{"formula": "Al₃Mo₂Zr₃B", "sg": "No. 189", "xc": "DFT-r2SCAN", "density [g/cm³]": 6.17, "energy above competing phases [meV/atom]": 313, "cohesive energy [eV/atom]": 5.26, "states at Fermi level [per eV per atom]": 0.83}
{"formula": "GaCdAsS", "sg": "No. 160", "xc": "DFT-r2SCAN", "volume [Å³ per atom]": 23.9}
{"formula": "NbTiYO₆", "sg": "No. 14", "xc": "DFT-HSE06", "calculated least direct gap [eV]": 4.43}
{"formula": "Pt₂SeS", "sg": "No. 115", "xc": "DFT-HSE06", "calculated band gap [eV]": 1.37}